First-principles data

| Compound | Case | Functional | Remark | Q<sub>Bader</sub> of Co (ground state) [e] | Bader charge of Co with the core hole (hole charge included) [e] | Site-resolved Co spin moment in the electronic ground state [Bohr magnetons] | on-site spin magnetic moment μ<sub>s</sub> of Co (XPS final state, with core hole) [Bohr magnetons] |
|---|---|---|---|---|---|---|---|
| clean Co(0001) | surface Co atom (bonded to 9 Co, and to C of the adsorbate; level with the adsorbate-free surface's top heavy atom; one of 2 alike) beside intact adsorbed Mo(C6H6)2, θ = 1.19 nm⁻² | r2SCAN on r2SCAN+rVV10 geometries | partly dissociated, with a bond stretched by over 18% | 0.05 | -0.06 | 1.81 | 0.46 |